diffusion of the interstitial H along the Σ5 (210)[001] symmetric tilt grain boundary in CsCl-type NiAl; RPBE (remark: not checked against measurements); defect formation energy at the boundary minus that of the same defect in bulk NiAl -0.62 eV